{"formula": "cubic TiBaO3", "sg": "Pm-3m", "case": "+1% biaxial strain in the (001) plane", "experimental value": "unstrained TiBaO3 (phase not stated): electron mass = 10 m_e (smallest effective mass, slightly oxygen-deficient)", "xc": "PBEsol+U", "conduction-band effective mass [m_e]": 0.62}
{"formula": "ordered Mg0.5Cd0.25Zn0.25O", "sg": "C2", "xc": "DFT-PBEsol", "conduction-band effective mass [m_e]": 0.24}
{"formula": "Al5InSb6", "sg": "P31m", "case": "+2.4% biaxial strain in the (10-10) plane, other dimensions held", "xc": "DFT-PBE", "conduction-band effective mass [m_e]": 0.04}
{"formula": "ordered NaMg0.5Zn0.5As", "sg": "P-4m2", "xc": "DFT (LDA)", "conduction-band effective mass [m_e]": 0.07}